Calculated properties

Formula	Case	Method	Remark	Result
baddeleyite-type hafnium oxide	S–Ta defect pair (S_O–Ta_Hf), ground-state configuration in each charge state	DD-r2SCAN	not checked against measurements	E(0/−) - E_VBM 5.33 eV; ∂(ε(0/-1) − E_VBM)/∂P 20 meV/GPa; shift per unit pressure of the (0/-1) trap depth measured from the conduction band edge, EC − ET -12 meV/GPa
sapphire (alumina)	C–H defect pair (C_O–H_i), net magnetization 1 μB (q = +2), 0 μB (q = +1), metastable geometry for q = +2	DD-r2SCAN	one charge is never the lowest (negative U)	E(2+/+) - E_VBM 3.01 eV; E_CBM - E(2+/+) 7.14 eV